compound & symmetry & case & functional & remark & formation energy [eV] \\
\hline
Sc6Sb3AsSe2 & C2/m & neutral Sb-on-Se antisite, 36-atom cell, from the pure elements & DFT (PBEsol) & - & 1.53 \\
AgGa7 & Fm-3m & neutral point defect Ga_i, supercell of 32 atoms, under silver-rich conditions & HSE06 hybrid DFT & doubtful: it includes the strain energy of another functional's geometry & 1.21 \\
ScInN2 & C2/c & neutral Li interstitial, 32-atom cell, from the pure elements & MACE-MPA-0 (machine-learned potential) & - & 2.33 \\
La2Ir4AsP3 & P-4m2 & neutral point defect Ir_i, 30-atom supercell, elemental reference states & HSE06 hybrid DFT & doubtful: it includes the strain energy of another functional's geometry & 2.70 \\
Ca3Pt4Si2 & C2/m & neutral point defect V_Pt (9-fold site), 27-atom supercell, elemental reference states & SCAN+rVV10 & doubtful: it includes the strain energy of another functional's geometry & 1.93 \\
La2TaNbO8 & C2 & neutral point defect Ta_i, 24-atom supercell, elemental reference states & MACE-MPA-0+D3(BJ) (machine-learned potential) & - & 4.08 \\
CeNi4B & P6/mmm & neutral point defect V_Ni (6-fold site), 36-atom supercell, elemental reference states & MS0 & doubtful: it includes the strain energy of another functional's geometry & 1.27 \\
AgCuAl4 & P3m1 & neutral Al-on-Cu antisite, 24-atom cell, from the pure elements & OFR2 & doubtful & -0.30 \\